## Ti$_{2}$PdNi$_{3}$Al$_{2}$ in P$\bar{4}$m2, tetragonal
r²SCAN-L results
formation enthalpy: -0.62 eV/atom

## scheelite-type yttrium orthovanadate
RPA@r²SCAN results
formation enthalpy: -3.16 eV/atom

## CaAgCu$_{4}$ in F$\bar{4}$3m, cubic
WC results
formation enthalpy: -0.13 eV/atom

## NiSnSeS$_{2}$ in C2/m, monoclinic
DFT-LDA results
remark: doubtful: it includes the strain energy of another functional's geometry
formation enthalpy: -0.31 eV/atom

## Fr$_{3}$Cs$_{2}$HBr$_{4}$ in C2/m, monoclinic
AM05 results
remark: doubtful: it includes the strain energy of another functional's geometry
formation enthalpy: -1.42 eV/atom

## Ca4Ag3AuSb4 in Imm2
DFT-LDA results
remark: doubtful: it includes the strain energy of another functional's geometry
formation enthalpy: -0.73 eV/atom

## RuNiCuAl$_{3}$ in Amm2, orthorhombic
BLYP results
remark: doubtful: it includes the strain energy of another functional's geometry
formation enthalpy: -0.36 eV/atom

## Ba$_{3}$La in P$\bar{6}$m2, hexagonal
DFT-LDA results
formation enthalpy: 0.10 eV/atom

## PdAu$_{2}$In in P4/mmm, tetragonal
DFT (PBEsol) results
formation enthalpy: -0.30 eV/atom

## VRh in Cmcm, orthorhombic
r2SCAN meta-GGA results
formation enthalpy: -0.44 eV/atom

## YSc$_{2}$In$_{3}$TeS$_{5}$ in Cm, monoclinic
r2SCAN meta-GGA results
formation enthalpy: -1.50 eV/atom

## LiScSeTe in R3m
r2SCAN meta-GGA results
formation enthalpy: -1.60 eV/atom

## Ag$_{6}$TeSe$_{6}$ in R$\bar{3}$m, rhombohedral
DFT (PBEsol) results
formation enthalpy: 0.05 eV/atom

## ordered In$_{0.5}$Ga$_{0.5}$Sb in P3m1, trigonal
DFT (PBEsol) results
formation enthalpy: -0.07 eV/atom

## Ti$_{2}$RhPdGa$_{2}$ in P$\bar{6}$m2, hexagonal
DFT (PBEsol) results
formation enthalpy: -0.74 eV/atom

## MnCoSe$_{2}$ in P$\bar{4}$m2, tetragonal
r²SCAN+rVV10 results
remark: doubtful: it relaxed to a cell whose proportions differ from the given one's by over 8%
formation enthalpy: -0.38 eV/atom

## Cd$_{4}$SnS$_{5}$ in I4/mmm, tetragonal
DFT (PBEsol) results
formation enthalpy: -0.53 eV/atom

## Ti$_{3}$Cu$_{2}$Al in P4/mmm, tetragonal
DFT-LDA results
formation enthalpy: -0.21 eV/atom

## Cu$_{2}$AuBiSe$_{4}$ in I$\bar{4}$2m, tetragonal
BEEF-vdW results
formation enthalpy: -0.11 eV/atom

## Au3VSe4 in P-43m
DFT-LDA results
formation enthalpy: -0.19 eV/atom

## BaIr$_{2}$Ru in R3m, rhombohedral
r2SCAN meta-GGA results
formation enthalpy: 0.05 eV/atom

## ScRh2Si2 in I4/mmm
SevenNet-0 (machine-learned potential) results
formation enthalpy: -1.06 eV/atom

## TiSnPtS$_{6}$ in R3, rhombohedral
rVV10 results
formation enthalpy: -0.74 eV/atom

## In$_{2}$GaBP$_{4}$ in Pmm2, orthorhombic
DFT (PBEsol) results
formation enthalpy: -0.10 eV/atom